Simulation summary

Task: estimate the DD-PBE0 on HSE06 geometries result for an Ir substitutional in diamond cubic Si (charge 0, spin 1/2, about C3v symmetry, nucleus: Si with 4 Si at 2.35 to 2.36 Å, 7.62 Å from the atom with the most spin, mean of 3 alike).
Answer: net unpaired spin inside the atomic Voronoi polyhedron 0.009 electrons